Computed values

| crystal | symmetry | system | theory | remark | result |
|---|---|---|---|---|---|
| ordered Ga0.875Al0.125Te0.25Se0.75 | P3m1 | +1% uniaxial strain parallel to [1-100] | r²SCAN+D3(BJ) | - | hole effective mass mh* harmonically averaged over directions 0.329 mₑ; elastic strain energy 0.639 meV atom⁻¹; axial stress under uniaxial loading (tensile positive) 0.866 GPa |
| YScO4 | Cm | biaxial ε∥ = -1%, (001) plane | rSCAN | - | calculated direct band gap 4.210 eV |
| GaInP2 | P3m1 | - | DFT-PBEsol | - | lowest zone-centre optic mode frequency (negative when imaginary) 44.11 1/cm |
| TaMnSe5 | P2_1/m | - | DFT-PBEsol | not the ground state | magnetic moment 0.53 Bohr magnetons per atom |
| AuCo2Sn2 | Pmma | - | DFT-PBEsol | - | atomic volume 16.1 A^3/atom |
| ordered In2.5Al0.5As0.5P3.5 | R3m | biaxial ε∥ = -3%, (0001) plane | DFT-PBEsol | - | mean density of states in a window of roughly ±0.4 eV centred on EF 0.181 states/eV per atom; elastic strain energy 21.82 meV atom⁻¹; mean biaxial stress (tension positive) -4.841 GPa |
| SnGaSiN3 | Cc | - | HSE06+BSE | - | optical reflectance for 589 nm light 26.14 %; real refractive index (589 nm) 3.092 |
| ScTe | P6_3/mmc | (0001) plane strained biaxially by +2%, remaining dimensions unchanged | DFT-PBEsol | - | calculated energy gap 0.00 eV |
| HfMo3V2N6 | P3m1 | - | DFT-HSE06 | - | calculated energy gap 0.00 eV |
| Pb2NbO4 | I4/mmm | - | HSEsol | - | mean density of states in a window of roughly ±0.2 eV centred on EF 0.317 states/eV per atom |
| ordered PbS0.375Se0.5Te0.125 | P4/mmm | - | PET-OMat-S (machine-learned potential) | - | atomic volume 29.7 A^3/atom |
| wurtzite CdS | - | [0001], [11-20] shear strain component = +1.5% | DFT-PBEsol | - | elastic strain energy 0.269 meV atom⁻¹; tangential stress 0.225 GPa |
| Li3CuF6 | R3 | - | DFT-HSE06 | - | calculated energy gap 4.07 eV |
| BaFeSbO6 | P312 | spins alternating (10-10) planes | DFT-HSE06 | - | calculated energy gap 2.77 eV |
| Sn2BiScSe2S3 | Cm | - | DFT-r2SCAN | - | CBM effective mass 0.23 mₑ |
| Hf2Nb3N4 | P-3m1 | - | PET-OMat-S (machine-learned potential) | - | lowest zone-centre optic mode frequency (negative when imaginary) 44.75 1/cm |